Simulation summary

Ba2Ag2SnAs (P-6m2) by DFT (PBEsol) => energy of formation -0.6 eV per atom
gold rhenium oxide (AuReO<sub>4</sub>) (I-4, tetragonal) by MACE-MPA-0 (machine-learned potential) (remark: doubtful: it relaxed to a cell whose proportions differ from the given one's by over 8%) => energy of formation -1.2 eV per atom
Ba<sub>2</sub>Ca<sub>2</sub>P<sub>2</sub>O (I4/mmm, tetragonal) by mBEEF => energy of formation -1.9 eV per atom
intermetallic Ca<sub>2</sub>AuZn<sub>6</sub> (P-3m1, trigonal) by SOGGA => energy of formation -0.3 eV per atom